hybrid DFT (HSE06) gives MnHfSb2 (P-3m1) a near-Fermi-level density of states (DOS, window half-width ≈ 0.2 eV) of 0.252 states/eV per atom, a spin polarization near the Fermi level of -24.01 %, a Voigt–Reuss–Hill shear modulus of 39.03 GPa, an E_Hill of 97.27 GPa, an elastic tensor component C11 of 102.2 GPa and an elastic tensor component C12 of 44.08 GPa. DFT (PBEsol) gives Sr2BiSbO6 (R-3) a formation enthalpy of -2.15 eV/atom. hybrid DFT (HSE06) gives KTaF6 (R-3m) a calculated E_g^dir of 8.509 eV and a median optical transition energy of 14.64 eV. rVV10 predicts that C8H6BrN3O2 (P-1) (+2.4% biaxial strain parallel to (001)) has a hole conductivity effective mass (directional harmonic mean) of 2.136 m0, an energy relative to the unstrained structure of 1.057 meV atom⁻¹ and an average in-plane stress (tensile positive) of 0.569 GPa. DFT (PBEsol) gives Zr2VAl3 (R-3m) (non-spin-polarized) an average volume per atom of 17.3 Å^3/atom. DFT (PBEsol) gives Au4Ge (P4/nbm) an average volume per atom of 18.1 Å^3/atom. DFT (PBEsol) gives Zr4WN4 (I4/m) an average volume per atom of 12.4 Å^3/atom. SCAN predicts that Pt3SSe2Te3 (P3m1) has a near-Fermi-level density of states (DOS, window half-width ≈ 0.2 eV) of 0.270 states/eV per atom. optB88-vdW gives Ti2WGe2 (P4/mbm) an average volume per atom of 15.8 Å^3/atom. DFT (PBEsol) predicts that antiperovskite Ba3SnO (Pm-3m) (under uniaxial strain of -3% in the [001] direction) has a lowest ω_opt(Γ) (< 0 if imaginary) of 32.35 cm^-1. hybrid DFT (HSE06) gives Na2ZnBr2I2 (P1) a calculated E_g^dir of 4.465 eV, a Voigt–Reuss–Hill shear modulus of 2.55 GPa, an E_Hill of 6.78 GPa, a ν (Hill average) of 0.327, a longitudinal sound velocity v_l (polycrystalline) of 1.775 km/s and a transverse wave speed c_T in a polycrystalline solid of 0.899 km/s. DFT (PBEsol) gives Pd5Ni (P-62m) a lowest ω_opt(Γ) (< 0 if imaginary) of 89.45 cm^-1. DFT (PBEsol) gives UCo2Si2 (Fmmm) (+2% biaxial strain in the (001) plane) a near-Fermi-level density of states (DOS, window half-width ≈ 0.4 eV) of 1.500 states/eV per atom, a spin polarization near the Fermi level of 10.55 %, a largest atomic spin magnetic moment of 1.325 μB, an energy relative to the unstrained structure of 2.369 meV atom⁻¹ and an average in-plane stress (tensile positive) of 1.629 GPa. DFT (PBEsol) gives YbI2 (Pnma) (on the lattice of EuI2) an average distance from the Yb site to its 7 nearest neighbors of 3.241 Å. DFT (PBEsol) predicts that Cd4Zn2S3Se3 (C2/m) has a formation enthalpy of -0.47 eV/atom. hybrid DFT (HSE06) predicts that Hg4GeSTe4 (I4mm) (in the unit cell of Pb4GeSTe4) has a calculated VBM–CBM gap of 0.00 eV.